- Mn2Fe3In3 in Pmmm: MACE-MPA-0 (machine-learned potential) arithmetic mean of the Voigt and Reuss shear moduli 49.93 GPa, aggregate Young's modulus Y (VRH) 129.3 GPa, Poisson's ratio (Voigt–Reuss–Hill average) 0.295, longitudinal sound velocity v$_l$ (polycrystalline) 4.567 km s⁻¹, transverse sound velocity v$_t$ of the polycrystalline aggregate 2.462 km s⁻¹, θ$_D$ from elastic constants 327.0 K
- Sn$_5$PbTe$_6$ in C2/m: r²SCAN+rVV10 (remark: doubtful: the gap is so narrow that the bands may be inverted) hole effective mass (harmonic mean over directions) 0.037 mₑ
- V3CoGaTe8 in R3m: TM (remark: doubtful: it includes the strain energy of another functional's geometry) formation energy from the elements -0.33 eV/atom
- GaZnNO in Pca2$_1$, -3% uniaxial strain along [100]: r2SCAN meta-GGA calculated direct gap E$_g$,dir 1.624 eV